DFT results

DFT-PBEsol predicts that a neutral Pt self-interstitial (Pt_{i}) in Pt3CuAl6 (P3m1) (simulation box of 40 atoms) has a density of electronic states g(E) within roughly 0.4 eV on either side of the Fermi level of 0.189 states/eV per atom.

DFT (LDA) predicts that O substituting for N (ON) (site 4 of 5) in In3Ga3N5As (Cm) (1/15 substitution) (remark: doubtful: it includes the strain energy of another functional's geometry) has an energy of substitution of -2.17 eV.

hybrid DFT (HSE06) predicts that cesium auride oxide (P63/mmc) has a calculated largest energy gap near the Fermi level of 2.447 eV and a calculated HOMO-LUMO energy gap ΔEHL of 2.447 eV.

DFT (r2SCAN) gives TaFePt2(100) surface (I4/mmm) (7.7 Å thick layer) (remark: doubtful) a specific surface energy of 2.65 J m-2.

rVV10 gives Ir substituting for Ga (IrGa) (site 2 of 2) in gamma-gallium selenide (R3m) (1/14 substitution) a net spin magnetization integrated over the cell of 2 μB and a highest spin moment of any atom of 0.842 μB.

MS-PBEl gives In substituting for Ge in GeS2 (I-42d) (1 in 16) (remark: doubtful: it includes the strain energy of another functional's geometry) an energy of substitution of 1.18 eV.

HISS predicts that In3Sn (I4/mmm) has a density of electronic states g(E) within roughly 0.2 eV on either side of the Fermi level of 0.382 states/eV per atom and an average vF of 15.36 10⁵ m/s.

PET-OMAD-S (machine-learned potential) gives La2Pd2Au3 (C2/m) a min. optical phonon freq. at Γ (imag. as negative) of 39.51 1/cm.

hybrid DFT (HSE06) gives Zr6MnZn5 (Immm) (remark: doubtful: it includes the strain energy of another functional's geometry) an E_f of -0.15 eV atom⁻¹.

hybrid DFT (HSE06) predicts that Ga3PAs2(100) surface (C2) (5.9 Å thick layer) has a calculated lowest direct band-gap energy E_dir of 0.873 eV.

DFT-PBEsol gives Au substituting for Ag (AuAg) in IrAg2Zn8 (Immm) (1/8 substitution) an energy of substitution of -0.55 eV.

PET-OMat-S+D3(BJ) (machine-learned potential) gives a neutral Al vacancy (site 1 of 3) in In2GaAl3As6 (P3m1) (36-atom cell, from the pure elements) a formation enthalpy of 2.50 eV.

hybrid DFT (HSE06) gives the (11-20) surface of TiNb3C3 (R3m) (6.2 Å film) a calculated band gap Eg of 0.00 eV.

DFT (r2SCAN) predicts that Y8FeGa2(110) surface (C2/m) (9.5 Å thick layer) has a density of electronic states g(E) within roughly 0.2 eV on either side of the Fermi level of 1.109 states/eV per atom.

hybrid DFT (HSE06) predicts that ilmenite magnesium titanate has a calculated largest energy gap near the Fermi level of 5.296 eV and a calculated HOMO-LUMO energy gap ΔEHL of 5.296 eV. Experiment gives it a band gap of 3.7 eV (298 K).

PBEsol+SOC predicts that UCuGa(10-10) surface (P63/mmc) (15.8 Å thick layer) has a magnetic moment per atom of 0.70 μB/atom.